bare Mo(110) surface, adsorbed atomic F, at a coverage of 0.89/nm² by r²SCAN on r²SCAN+rVV10 geometries -> surface work function in the presence of the adsorbate 4.63 eV